Calculated properties

[r2SCAN+rVV10] tetragonal (P42/nmc) HfO2 with Gd on 6.25% of the cation sites, Ce on 3.12% of the cation sites and compensating vacancies on 1.56% of the O sites, stress-free, one quasi-random Hf29Gd2CeO63 cell (remark: the tetragonal cell is distorted, and is tetragonal only on average): ECN(O) = 3.4, average bond distance of O to its bonded neighbors = 2.148 angstrom
[RPBE//PBE0-D3(BJ)] the gas-phase reaction CF3CHCHC(CF3)O → CF2CCHC(CF3)O + HF (remark: the same calculation in ωB97M-V missed its lab check on main-group barriers): enthalpy of activation at 298 K for a single step = 270.4 kJ mol⁻¹
[r2SCAN-D4//ωB97X-D3(BJ)] Cl⁻ + PbOCl⁺ (rearranged) ion-pair channel of gas-phase PbOCl2 under electron impact (remark: not checked against measurements): reaction threshold energy from thermochemistry at 0 K = 6.62 eV
[r2SCAN] a-In-Zn-O (cation ratio In:Zn = 1:1), O atom (of a hydroxyl; neighbours In at 2.15 Å (which has 6 O), In at 2.23 Å (5 O), In at 2.43 Å (5 O); H at 0.976 Å; 0.98 Å from the defect) at interstitial H (charge -1; as a hydroxyl; nearest metals In at 2.6 Å, In at 2.6 Å, Zn at 2.7 Å, In at 2.7 Å and Zn at 2.7 Å) (remark: not checked against measurements; a learned potential made the glass; the structure isn't a minimum in HSE06; it may ionize in a larger cell; metals trap two of the electrons, and in HSE06 such forms are almost never as stable as charge +1; includes a lasting rearrangement of the glass; without the cell's charged background, about 0.2 eV higher per unit of positive charge; with the core hole its sign may differ): initial-state O 1s core-level shift (CLS) from the mean O binding energy in the defect-free film = 1.04 eV, O 1s BE shift (initial state only, same atom, defective minus pristine) = 0.72 eV
[RPBE] 6-atom Au cluster on θ-TaN(0001) terminated by one monolayer of NH in the next N positions, lowest-energy geometry found, no chemical reaction with the support (remark: the same calculation in r2SCAN+rVV10 missed its lab check; a larger cell may hold a lower, longer shape; the program warned about an electronic state; an idealized termination): ΔE for detaching one adatom to infinite separation on the surface = 1.63 eV
[r2SCAN on r2SCAN+rVV10 geometries] adsorbate-free Ru (0001) facet, surface Ru atom (bonded to 9 Ru, and to N of the adsorbate; 0.1 Å above the adsorbate-free surface's top heavy atom; one of 3 alike) beside intact adsorbed NH, at a coverage of 0.99/nm²: Bader atomic charge q(Ru) in the electronic ground state = 0.17 e, Bader charge on Ru in the core-hole state, including the charge of the hole = -0.13 e
[PBEsol on r2SCAN+rVV10 geometries] the 180° domain wall on (11-20) in wurtzite Al0.583Ga0.417N, the armchair inversion boundary, one random arrangement of 240 sites (remark: not checked against measurements): γDW = 328 mJ/m², mean energy barrier for one-step propagation of a planar domain wall = 300 mJ/m²
[ωB97M-V/SMD//B3LYP-D4] second intermediate that forms as the HF2⁻ ion splits the Si–N bond of an aqueous SiF3-N(SiH3)2 cluster used to model Si3N4, 3 further explicit waters, etchant at 1 mol/L, associative path; at this point: adduct: Wiberg bond order (WBO) of the silicon–nitrogen bond to the leaving group = 0.59, q_IAO(central Si) = 1.95 e, leaving-nitrogen IAO charge = -1.33 e
[r2SCAN on r2SCAN+rVV10 geometries] a free-standing (110) film of 2 cation layers cut from tetragonal (P42/nmc) Hf0.5Zr0.5O2, indexed on a 3.6 × 3.6 × 5.2 Å cell, Hf and Zr in alternate planes, bare, held to its symmetry (remark: not checked against measurements): bulk energy difference ΔE, parent phase minus monoclinic (P21/c) phase = 114.1 meV per cation
[r2SCAN+rVV10 with spin–orbit coupling] free-standing monolayer WSSe (Janus 2H) (remark: such values missed their lab check): vacuum-referenced valence band maximum = -5.43 eV
[r2SCAN+rVV10] HCl adsorbed on bare Ta(110), coverage 0.81 per nm², intact (remark: at best metastable, as a reacted form is lower in r2SCAN+rVV10): closest bonding distance of adsorbate Cl to surface Ta = 2.72 angstrom, largest Cl-H bond length change upon adsorption = 0.016 angstrom
[rev-vdW-DF2] amorphous SiO2 surface model (OH coverage = 4.1 nm⁻²), band of the Si-O stretch of OH bonded to Si (mixed with the motion of the slab's own bonds; 3 modes per cell), in-plane cell area of 1.5 nm² (remark: one small patch, and a learned potential made the glass): ⟨d⟩ of the stretching bonds = 1.640 angstrom
[HSE06 ΔSCF on r2SCAN+rVV10 geometries] am-Al2O3 with a surface OH concentration of 7.2 per nm², C atom (bonded to 2 H, C and Ru) of intact adsorbed RuCpEt(CO)2, at a coverage of 0.90/nm² (remark: its lab check passed, but had no case like this; one small patch, and a learned potential made the glass; the surface is metastable, as it has a lower form): EB(C 1s) (adsorbate-free surface E_vac = 0, calibrated to one experimental line) = 289.29 eV
[PBEsol on r2SCAN geometries] silicon (Si) (Fd-3m, No. 227), Si primary knock-on atom (PKA), PKA coordinated by 4 Si, 144-atom supercell, 0 K, recoil direction [-0.33 -0.95 -1], 49° from the direction to a bonded neighbor, impact parameter 0.9 Å with the Si atom 3.7 Å ahead, single trajectory, PKA energy 11.9 eV (remark: not checked against measurements): trajectory maximum of E_pot − E_pot(perfect crystal) = 9.20 eV
[LDA] TiO2 in the rutile structure with In on 2 of the Ti sites and 1 O site left vacant in 8 formula units, stress-free orthorhombic cell (Imm2), most stable ordering examined, axes of the rutile prototype with a ≤ b (remark: the same calculation in PBEsol on the r2SCAN+rVV10 structure missed its lab check): optical dielectric constant ε_opt (E ∥ a) = 5.72, optical dielectric constant along the b axis = 5.72, optical-frequency dielectric constant for E ∥ c = 6.35
[LDA] wurtzite GaN with 25% Lu on the cation sublattice, stress-free, Ga36Lu12N48 SQS supercell, one configuration (remark: not checked against measurements): piezoelectrically stiffened longitudinal sound velocity along the c axis = 6.13 km s⁻¹
[RPBE//rev-vdW-DF2] H2* on O-precovered Rh(111), 7.9 O nm⁻², in-plane cell area 1.01 nm² (remark: the same calculation in rev-vdW-DF2 missed its lab check on clean surfaces; it may split as it lands; it binds differently on the clean surface): weakening of adsorption relative to the clean surface (positive if weaker) = 0.24 eV
[LDA] wurtzite AlN with 8.33% Sc on the cation sublattice, (0001) film, -3% epitaxial strain, one Al44Sc4N48 SQS supercell (remark: not checked against measurements): static relative permittivity εr normal to c at constant strain = 8.19, static dielectric tensor component ε33 at fixed strain = 9.60
[ωB97X-D3(BJ)] gas-phase conversion of TaF5 to Ta(SiH3)F4 via silylation by Si2H6 with release of SiH3F: r(Ta–Si) for the bond formed in the first product = 2.62 angstrom, Mayer bond order (MBO) of the newly formed Ta–Si bond in the first product = 0.99, Hirshfeld stockholder charge on the first product's tantalum atom = 0.83 e, Si–F internuclear separation for the new bond in the second-listed product = 1.61 angstrom, Mayer bond index for the Si-F bond formed in the second product = 1.06, q(Si) (Hirshfeld, second product) = 0.43 e
[transition-state theory on r2SCAN+rVV10] Cu2O(100) surface bearing 5.6 bridging OH groups per nm², representing the native oxide of copper, trichloro(cyclopentadienyl)hafnium adsorbed, A = 1.43 nm², P = 10 Pa (remark: not checked against measurements; includes a rearrangement of the surface): log10 θeq of the intact molecule at 250 °C, neglecting reactions = -1.0
[RPBE//rev-vdW-DF2] dissociation of adsorbed CuO(acac) into adsorbed CuO and adsorbed acetylacetonate on the (111) surface of Cu, acac: acetylacetonate (remark: an earlier saddle may be higher): barrier height from the adsorbed reactant to the transition state = 0.90 eV
[optB88-vdW//rev-vdW-DF2] AlH(CH3)I(ads) on Al3Ti(110) with Al termination (remark: the same calculation in rev-vdW-DF2 missed its lab check): adsorbate binding energy (negative = attractive) = -1.89 eV, formation energy w.r.t. Al(s) + CH4(g) + HI(g) + H2(g) = -1.99 eV
[LAK + defect scattering theory] niobium (Nb) (Im-3m, No. 229), Li_Nb: residual resistivity per atomic percent in the dilute limit = 4.00 μΩ cm per at.%
[r2SCAN] Re at the coincidence interface of Mo(110) with N-terminated WC-type TaN(0001), one solute atom per 1.05 nm², matched at 15:14 surface cells, rotated by 0.4°, TaN strained by 1.4% and -0.7% (remark: not checked against measurements; an idealized interface, with no sites tried inside the TaN; the fracture surfaces are metastable; may not be fully relaxed): E_seg,FS (solute, bulk Mo substitutional site to Mo fracture surface, negative if bound) = -0.11 eV